Calculated properties

crystal  case  theory  remark  result
amorphous In-Ga oxide (In:Ga = 3:1)  Ga atom (neighbours O at 1.85, 1.85 and 1.89 Å; H at 1.65 Å; nearest metal In at 3.33 Å; 1.65 Å from the defect) at an O vacancy holding one H (charge -1; as H on metal; the missing O was bonded to 2 In and 1 Ga; nearest metals In at 2.0 Å, In at 2.0 Å, In at 3.4 Å, In at 3.4 Å and In at 3.5 Å)  HSE06 on r²SCAN geometries  such values missed their lab check; a learned potential made the glass; metals trap two of the electrons, and in HSE06 such forms are almost never as stable as charge +1  quadrupole coupling C_Q of ⁷¹Ga 23.6 MHz; field-gradient asymmetry η 0.60
amorphous-phase InGaZnO$_4$  Ga atom (bonded to 4 O; 3.47 Å from the defect) at interstitial H (charge -1; as H on metal; nearest metals Zn at 1.6 Å, In at 2.1 Å, Zn at 2.8 Å, In at 3.0 Å and Ga at 3.3 Å)  LAK on r²SCAN geometries  such values missed their lab check; a learned potential made the glass; usually not the lowest form at this charge  quadrupole coupling C_Q of ⁷¹Ga -9.5 MHz
amorphous multicomponent oxide with In, Ga and Zn cations in a mole ratio of 4:2:3  Ga atom (bonded to 4 O; 3.59 Å from the defect) at interstitial H (charge +1; as a hydroxyl; nearest metals Zn at 2.4 Å, In at 2.4 Å, In at 2.7 Å, In at 2.8 Å and In at 3.0 Å)  LAK on r²SCAN geometries  such values missed their lab check; a learned potential made the glass  quadrupole coupling C_Q of ⁷¹Ga -9.2 MHz
amorphous ternary oxide containing indium and gallium in a mole ratio of 1 to 1  Ga atom (bonded to 4 O; 2.77 Å from the defect) at interstitial H (charge +1; as a hydroxyl; nearest metals Ga at 2.5 Å, Ga at 2.7 Å, In at 2.7 Å, In at 2.7 Å and Ga at 2.8 Å)  LAK on r²SCAN geometries  such values missed their lab check; a learned potential made the glass  quadrupole coupling C_Q of ⁷¹Ga -11.2 MHz
amorphous ternary oxide containing gallium and zinc in a mole ratio of 5 to 1  Ga atom (bonded to 5 O; 3.43 Å from the defect) at an O vacancy holding one H (charge +1; as H on metal; the missing O was bonded to 3 Ga; nearest metals Ga at 1.8 Å, Ga at 2.0 Å, Ga at 2.0 Å, Zn at 3.2 Å and Ga at 3.4 Å)  r²SCAN  such values missed their lab check; a learned potential made the glass; includes a lasting rearrangement of the glass; the sign means little, as η is near 1  quadrupole coupling C_Q of ⁷¹Ga -20.8 MHz; field-gradient asymmetry η 0.99
amorphous multicomponent oxide with In, Ga and Zn cations in a mole ratio of 2:3:1  Ga atom (neighbours O at 1.83, 1.89, 1.94 and 2.31 Å; H at 1.61 Å; nearest metal Ga at 2.90 Å; 1.61 Å from the defect) at interstitial H (charge -1; as H on metal; nearest metals Ga at 1.6 Å, Zn at 1.7 Å, Ga at 2.5 Å, Ga at 3.0 Å and In at 3.0 Å)  LAK on r²SCAN geometries  such values missed their lab check; a learned potential made the glass; usually not the lowest form at this charge; includes a lasting rearrangement of the glass  quadrupole coupling C_Q of ⁷¹Ga 18.9 MHz; field-gradient asymmetry η 0.51
amorphous multicomponent oxide with In, Ga and Zn cations in a mole ratio of 2:1:1  Ga atom (bonded to 4 O; to 5 O without the defect; 3.41 Å from the defect) at interstitial H (charge +1; as a hydroxyl; nearest metals In at 2.7 Å, In at 2.7 Å, In at 2.8 Å, In at 3.2 Å and Ga at 3.4 Å)  r²SCAN  such values missed their lab check; a learned potential made the glass  quadrupole coupling C_Q of ⁷¹Ga 11.6 MHz; field-gradient asymmetry η 0.65
amorphous In-Ga-Zn oxide (In:Ga:Zn = 1:2:1)  Ga atom (bonded to 5 O; 3.79 Å from the defect) at an O vacancy (charge 0; the missing O was bonded to 1 In, 2 Ga and 1 Zn; nearest metals In at 1.4 Å, Ga at 1.8 Å, Zn at 2.5 Å, Ga at 2.5 Å and Ga at 3.5 Å)  HSE06 on r²SCAN geometries  such values missed their lab check; a learned potential made the glass  quadrupole coupling C_Q of ⁷¹Ga -10.3 MHz
amorphous-phase Ga$_2$O$_3$  Ga atom (bonded to 5 O; 3.48 Å from the defect) at an O vacancy holding two H (charge +2; as one H on metal and a hydroxyl; the missing O was bonded to 3 Ga; nearest metals Ga at 1.8 Å, Ga at 1.9 Å, Ga at 2.4 Å, Ga at 3.1 Å and Ga at 3.5 Å)  r²SCAN  such values missed their lab check; a learned potential made the glass  quadrupole coupling C_Q of ⁷¹Ga -16.6 MHz; field-gradient asymmetry η 0.20
amorphous multicomponent oxide with In, Ga and Zn cations in a mole ratio of 1:3:2  Ga atom (bonded to 4 O; 3.61 Å from the defect) at an O vacancy (charge +2; the missing O was bonded to 2 In, 1 Ga and 1 Zn; nearest metals In at 2.1 Å, Ga at 2.2 Å, Zn at 2.5 Å, Zn at 3.6 Å and In at 3.6 Å)  r²SCAN  such values missed their lab check; a learned potential made the glass  quadrupole coupling C_Q of ⁷¹Ga 9.4 MHz; field-gradient asymmetry η 0.70
amorphous multicomponent oxide with In, Ga and Zn cations in a mole ratio of 3:1:2  Ga atom (bonded to 4 O; 2.03 Å from the defect) at an O vacancy (charge 0; the missing O was bonded to 1 In, 2 Ga and 1 Zn; nearest metals In at 1.7 Å, Ga at 2.0 Å, Zn at 2.1 Å, Ga at 2.2 Å and In at 3.7 Å)  LAK on r²SCAN geometries  such values missed their lab check; a learned potential made the glass; it may ionize in a larger cell  quadrupole coupling C_Q of ⁷¹Ga 25.5 MHz
amorphous In-Ga-Zn oxide (In:Ga:Zn = 2:1:2)  Ga atom (bonded to 4 O; 2.56 Å from the defect) at an O vacancy holding two H (charge +2; as one H on metal and a hydroxyl; the missing O was bonded to 3 In and 1 Ga; nearest metals Ga at 1.8 Å, In at 2.3 Å, In at 2.5 Å, In at 2.5 Å and Ga at 3.6 Å)  LAK on r²SCAN geometries  such values missed their lab check; a learned potential made the glass  quadrupole coupling C_Q of ⁷¹Ga -28.0 MHz
amorphous ternary oxide containing gallium and zinc in a mole ratio of 2 to 1  Ga atom (bonded to 4 O; 3.07 Å from the defect) at interstitial H (charge -1; as a hydroxyl; nearest metals Ga at 2.5 Å, Ga at 2.5 Å, Zn at 2.6 Å, Zn at 2.7 Å and Ga at 3.1 Å)  r²SCAN  such values missed their lab check; a learned potential made the glass; metals trap two of the electrons, and in HSE06 such forms are almost never as stable as charge +1; includes a lasting rearrangement of the glass  quadrupole coupling C_Q of ⁷¹Ga -8.3 MHz; field-gradient asymmetry η 0.79
amorphous In-Ga-Zn oxide (In:Ga:Zn = 3:1:1)  Ga atom (bonded to 4 O; 3.13 Å from the defect) at interstitial H (charge +1; as a hydroxyl; nearest metals Zn at 2.4 Å, Zn at 2.4 Å, In at 2.6 Å, Zn at 2.8 Å and Zn at 2.9 Å)  LAK on r²SCAN geometries  such values missed their lab check; a learned potential made the glass  quadrupole coupling C_Q of ⁷¹Ga 15.5 MHz
amorphous ternary oxide containing gallium and zinc in a mole ratio of 1 to 1  Ga atom (bonded to 4 O; 3.72 Å from the defect) at an O vacancy holding one H (charge +1; as H on metal; the missing O was bonded to 2 Ga and 1 Zn; nearest metals Zn at 1.9 Å, Ga at 2.1 Å, Ga at 2.2 Å, Ga at 3.2 Å and Zn at 3.2 Å)  HSE06 on r²SCAN geometries  such values missed their lab check; a learned potential made the glass  quadrupole coupling C_Q of ⁷¹Ga 15.3 MHz
amorphous ternary oxide containing gallium and zinc in a mole ratio of 1 to 5  Ga atom (bonded to 4 O at 1.83 to 1.89 Å) (the higher in coupling of 2 such), quenched structure 2, no defects  LAK on r²SCAN geometries  such values missed their lab check; a learned potential made the glass  quadrupole coupling C_Q of ⁷¹Ga 21.1 MHz